ωB97X-D3(BJ) predicts that the transition structure for forming MoOF$_{3}$ and SiCl$_{3}$F from MoOF$_{4}$ and SiCl$_{3}$ by gas-phase abstraction (doublet pathway) has a net spin population on the first reactant's atoms of 0.34.

ωB97X-D3(BJ) predicts that the product complex of the gas-phase oxygen transfer Ir(MeCp) + N2O → IrO(MeCp) + N2 (triplet) has a net spin population on the first reactant's atoms of 1.01.

ωB97X-D3(BJ) gives the reactant complex of the gas-phase oxygen transfer Ir(EtCp) + N2O → IrO(EtCp) + N2 (2S+1 = 3) a net spin population on the first reactant's atoms of 0.97.

ωB97X-D3(BJ) gives an intermediate species in the vapor-phase ligand exchange of NiCl$_{2}$ with BH$_{3}$ producing NiHCl and BH$_{2}$Cl (triplet state, old and new bonds both present) a net spin population on the first reactant's atoms of 1.84.

ωB97X-D3(BJ) predicts that the prereactive complex in the gas-phase abstraction reaction of TaBr$_{5}$ with SiH$_{3}$ forming TaBr$_{4}$ and SiH$_{3}$Br (doublet state) has a net spin population on the first reactant's atoms of 0.10.

ωB97X-V predicts that the transition state of the gas-phase ligand metathesis of MoCl$_{4}$ with SiH$_{2}$Cl$_{2}$ yielding MoHCl$_{3}$ and SiHCl$_{3}$ (on the triplet potential energy surface) has a net spin population on the first reactant's atoms of 1.95.